First-principles data

compound; space group; case; theory; remark; result; measured
Ir5Pt; P4/mmm; (110) surface, 3.8 Å film; HSE06; -; WF 5.97 eV; -
CsEuS2 (11-20) surface; R-3m; t_film = 4.1 Å; PBEsol; -; conduction band minimum below the vacuum level 4.29 eV; -
stannite Cu2ZnGeSe4; I-42m; Ti substituting for Ge, 1 in 4; HSE06; -; "computed width of the largest electronic gap close to EF 1.147 eV; computed ε(lowest unoccupied) − ε(highest occupied) 1.147 eV"; undoped Cu2ZnGeSe4 (tetragonal): band gap 1.63 eV
Sr2TiO3F2 (100) surface; P4/nmm; t_film = 7.5 Å; PBEsol; -; conduction band minimum below the vacuum level 2.42 eV; -
CaNi8; I4/mmm; -; HSE06; -; largest on-site spin moment 0.811 μB; -
GaB4As5; Cm; -; r2SCAN; -; "length of lattice vector a 6.076 Å; unit-cell edge length b 17.59 Å; lattice parameter c 3.487 Å"; -
LaScZn4; F-43m; -; LDA; -; D(E) averaged from about 0.4 eV below to about 0.4 eV above EF 0.724 states/eV per atom; -
Ba4N2FBr; C2/m; -; SevenNet-0+D3(BJ) (machine-learned potential); -; average volume per atom 26.1 Å³/atom; -
CuMoO4-III (010) surface; -; t_film = 14.5 Å; BLYP; not the ground state; magnetic moment 0.11 μB per atom; -
W5As4; -; (110) film, about 14 Å thick, with Bi for the outermost As; PBEsol; -; "average distance from each atom to its closest neighbor 2.557 Å; vertical distance between the top and bottom atoms 12.88 Å; nearest-neighbor distance between a substituted site and the rest of the film 2.920 Å"; -
antiperovskite PdCu3N; -; As substitutional on N, 1 in every 7 substituted; PBEsol; -; D(E) averaged from about 0.4 eV below to about 0.4 eV above EF 0.138 states/eV per atom; -
Sc5AuAl4 (110) surface; P4/mmm; t_film = 9.5 Å; PBEsol; -; D(E) averaged from about 0.2 eV below to about 0.2 eV above EF 0.783 states/eV per atom; -
TaNb4Se2S2; C2/m; -; BEEF-vdW; doubtful: it includes the strain energy of another functional's geometry; ΔHf -0.75 eV per atom; -
Sr2Pd5P2; P4/mmm; neutral Pd vacancy (12-fold site), 36-atom cell; PBEsol; -; D(E) averaged from about 0.4 eV below to about 0.4 eV above EF 0.389 states/eV per atom; -
MgHf2C; R3m; -; LDA; -; D(E) averaged from about 0.4 eV below to about 0.4 eV above EF 0.638 states/eV per atom; -
Ge4SSe3; P2_1/m; ultrathin sheet, thickness of 2 layers; HSE06; -; "computed smallest direct gap 1.712 eV; hole eff. mass (directional harmonic avg.) 0.412 m0"; -
TaNb5P6; C2; neutral H interstitial defect, 36-atom host supercell; r2SCAN; -; maximum displacement of a host atom from its unrelaxed position 0.037 Å; -
TaWMo2 (010) surface; Imm2; t_film = 6.7 Å; PBEsol; -; WF 4.81 eV; -
alpha-GeSe; -; Co substitutional on Ge, 1 in every 16 substituted; r2SCAN; -; "total spin magnetic moment of the cell 3 μB; largest on-site spin moment 2.358 μB"; -
PtSeTe; P-3m1; neutral vacant Pt site (next to 6 Te), 36-atom host supercell; rVV10; -; D(E) averaged from about 0.4 eV below to about 0.4 eV above EF 0.449 states/eV per atom; -
Hf6NbC4N3; Cm; neutral vacant C site (site 3 of 4), 42-atom host supercell; r2SCAN; -; "mean outward displacement of first-shell atoms from the defect site 0.096 Å; maximum displacement of a host atom from its unrelaxed position 0.100 Å"; -
BaCuSn (110) surface; C2/m; t_film = 8.3 Å; PBEsol; -; D(E) averaged from about 0.2 eV below to about 0.2 eV above EF 0.524 states/eV per atom; -
MgMnSTe; Pmc2_1; -; HSE12s; -; magnetic moment 1.25 μB per atom; -
cation-ordered wurtzite Zn3WN4; -; Bi substitutional on Zn (site 2 of 2), 1 in every 12 substituted; r²SCAN0; -; "computed ε(lowest unoccupied) − ε(highest occupied) 1.695 eV; total spin magnetic moment of the cell 1 μB; largest on-site spin moment 0.145 μB"; -